Simulation summary

[r²SCAN ΔSCF on r²SCAN+rVV10 geometries] bare NiSi(010), in the setting Pnma, whose b is the shortest axis, surface Ni atom (bonded to 5 Si, and to Ti of the adsorbate; 0.1 Å below the adsorbate-free surface's top heavy atom) beside reacted TiBr4 (split into Br3Ti (on Ni and Si) and Br (on Si)), coverage 0.89 per nm² (remark: its lab check passed, but had no case like this; the thin slab distorts; the surface is metastable, as it has a lower form; other products may be lower): Ni 2p3/2 binding energy shift relative to the substrate peak = -0.28 eV, initial-state contribution to the Ni 2p3/2 core-level shift relative to the substrate peak = -0.25 eV, relaxation contribution to the Ni 2p3/2 chemical shift with respect to the substrate peak = -0.03 eV